DFT results

| Crystal | Symmetry | Functional | Remark | Energy relative to the P63/mmc structure [meV/atom] |
|---|---|---|---|---|
| diamond (carbon) | - | PBE | doubtful: it includes the strain energy of another functional's geometry | 98.61 |
| CuSe (copper monoselenide) | No. 129 | PBEsol+D3(BJ) | doubtful: it includes the strain energy of another functional's geometry | -9.52 |